(110)-oriented tetragonal Ti2VSn surface in P4/mmm, #123, film 4.7 angstroms in thickness; HSE; net magnetic moment μ 0.84 μB per atom
cubic ZnCuAl4O8 in F-43m, #216; r2SCAN+D3(BJ); net magnetic moment μ 0.07 μB per atom
(101)-oriented tetragonal Zn2In3 surface in P4/mbm, #127, film 12.6 angstroms in thickness; HSE; calculated band gap Eg 0.00 eV
(10-10)-oriented rhombohedral NaN3 surface, film 5.3 angstroms in thickness; LAK (remark: doubtful: it includes the strain energy of another functional's geometry); surface energy γ 0.51 J m⁻²
monoclinic LaVO4 in P2_1/c, #14; GGA-PBEsol; enthalpy of formation -3.07 eV atom⁻¹
VTeSe4 in C2/m; r2SCAN+D3(BJ); a 12.25 Å; b 3.655 Å; unit cell dimension c 6.652 Å
tetragonal MgPdGa in I4mm, #107; GGA-PBEsol; bulk modulus K 93 GPa
(010)-oriented monoclinic BeHg5Te6 surface in Cm, #8, film 13.5 angstroms in thickness; BLYP; EA 4.14 eV